Calculations on Sn2S3Se in C2/m, no. 12 with r²SCAN+rVV10 yield a volume of 24.3 Å³ per atom.

Calculations on MgHgTe2 in Pmn2_1, no. 31 with LDA yield a volume of 33.3 Å³ per atom.

With r²SCAN-L, we obtain for MgIn2Se4 in P-42m, no. 111 a volume of 28.6 Å³ per atom.

With r2SCAN, we obtain for ScGaAl2N4 in Cmmm (-1.5% uniaxial strain along [100]) a volume of 9.3 Å³ per atom.